First-principles data

Calculations on the Frank partial of vacancy type in ZnSe [F-43m] (Burgers vector 1/3⟨111⟩, line along ⟨110⟩, fault plane (111), lowest core structure found, dipole array with cores 17 Å apart) with r2SCAN (remark: not checked against measurements) yield a shortest Zn–Se bond in the Zn dislocation core of 2.36 Å, a longest Zn–Se bond length in the Zn dislocation core of 2.70 Å, a minimum Zn-Zn bond length at the Zn core of 2.48 Å and a longest Zn–Zn bond length in the Zn dislocation core of 2.50 Å.